First-principles data

The (12-32) surface of Ta9Ir2Cu (P-3c1) was studied in r2SCAN, where its specific surface energy equals 2.89 J m⁻².
The (100) surface of MgZrCu4 intermetallic (No. 216) was studied in r2SCAN, where its specific surface energy equals 1.76 J m⁻².
The (001) surface of iron silicide Fe5Si3 (No. 55) was studied in r2SCAN, where its specific surface energy equals 1.89 J m⁻².
The (01-12) surface of ZrTiMn4 intermetallic (No. 160) was studied in r2SCAN, where its specific surface energy equals 2.12 J m⁻².
The (20-21) surface of arsenic(V) fluoride (No. 194) was studied in r2SCAN+rVV10, where its specific surface energy equals 0.11 J m⁻².
The (100) surface of F2NP (No. 36) was studied in r2SCAN+rVV10, where its specific surface energy equals 0.11 J m⁻².
Within r2SCAN, the (11-26) surface of Ti5Mn2Pd3 intermetallic (No. 166) (remark: perhaps lowered by a distortion) is found to have a specific surface energy of 1.78 J m⁻².
The (10-12) surface of chromium germanium carbide (No. 194) (nonmagnetic calculation) was studied in PBEsol, where its specific surface energy equals 2.01 J m⁻².